Simulation summary

| crystal | system | theory | remark | result |
|---|---|---|---|---|
| SiOCH, modeled as methylated amorphous SiO₂ with 2.8 Si-CH₃ and 1.4 OH per nm² | reaction O-H* + B2H6 → O-BH2* + BH3* + H2 (with further changes of bonds), lateral cell area 1.45 nm², under 10 Pa of gas | transition-state theory on r2SCAN+rVV10 | this method missed its lab check on sticking probabilities; one patch of a glass that a learned potential made; other bonds change too; the slab may have a lower form | log10 of the net rate per site in s⁻¹ at 150 °C, ignoring competing reactions -7.7; log10 of the net rate per site in s⁻¹ at 250 °C, ignoring competing reactions -6.0; log10 of the net rate per site in s⁻¹ at 350 °C, ignoring competing reactions -4.8; log10 of the net rate per site in s⁻¹ at 450 °C, ignoring competing reactions -3.9 |
| Ru(0001) (clean surface) | reaction Ta(NMe2)5 → Ta(NMe2)4* + NMe2* (Ta(NMe2)5 = pentakis(dimethylamido)tantalum) at a full inhibitor layer of aniline (bound by aniline → C6H6N* + ½ H2; 1.9 per nm²), lateral cell area 1.57 nm², under 10 Pa of gas | transition-state theory on rev-vdW-DF2//r2SCAN+rVV10 | not checked against measurements; a product has no bond to the surface, and might desorb; the product can fall back, so it assumes a further step that takes 1 s; with estimated vibrations | log10 of the net rate per site in s⁻¹ at 150 °C, ignoring competing reactions -18.9; log10 of the net rate per site in s⁻¹ at 250 °C, ignoring competing reactions -16.6; log10 of the net rate per site in s⁻¹ at 350 °C, ignoring competing reactions -15.8 |
| W(110) (clean surface) | reaction CF3COOH → C2OF3* + O* + H* (in which further bonds part too), lateral cell area 1.13 nm², under 10 Pa of gas | transition-state theory on optB88-vdW//r2SCAN+rVV10 | r2SCAN+rVV10 missed its lab check on sticking probabilities; other bonds change too | log10 of the net rate per site in s⁻¹ at 150 °C, ignoring competing reactions 4.4; log10 of the net rate per site in s⁻¹ at 250 °C, ignoring competing reactions 4.3; log10 of the net rate per site in s⁻¹ at 350 °C, ignoring competing reactions 4.3; log10 of the net rate per site in s⁻¹ at 450 °C, ignoring competing reactions 4.3 |
| β-Si3N4(0001) with 6.0 OH and 6.0 NH per nm², carrying the product of O-H* + MoOF4 → O-MoOF3* + HF | reaction MoOF3* + H2 → MoHOF2* + HF, lateral cell area 1.50 nm², under 10 Pa of gas | transition-state theory on r2SCAN+rVV10 | not checked against measurements; the precursor's own reaction is doubtful; the slab has a lower form | log10 of the net rate per site in s⁻¹ at 150 °C, ignoring competing reactions -16.5; log10 of the net rate per site in s⁻¹ at 250 °C, ignoring competing reactions -12.8; log10 of the net rate per site in s⁻¹ at 350 °C, ignoring competing reactions -10.4; log10 of the net rate per site in s⁻¹ at 450 °C, ignoring competing reactions -8.6 |
| amorphous Al₂O₃ with 7.2×10¹⁴ OH/cm² | reaction O-H* + Mo(MeCp)(CO)2(NO) → O-Mo(CO)2(NO)* + MeCpH (Mo(MeCp)(CO)2(NO) = dicarbonyl(methylcyclopentadienyl)(nitrosyl)molybdenum), lateral cell area 1.11 nm², under 10 Pa of gas | transition-state theory on HSE06-D3(BJ)//r2SCAN+rVV10 | r2SCAN+rVV10 missed its lab check on sticking probabilities; a higher saddle may lie on the way; crowded by its periodic images; one patch of a glass that a learned potential made; the slab has a lower form; with estimated vibrations | log10 of the net rate per site in s⁻¹ at 150 °C, ignoring competing reactions -6.1; log10 of the net rate per site in s⁻¹ at 250 °C, ignoring competing reactions -4.5; log10 of the net rate per site in s⁻¹ at 350 °C, ignoring competing reactions -3.8; log10 of the net rate per site in s⁻¹ at 450 °C, ignoring competing reactions -3.5 |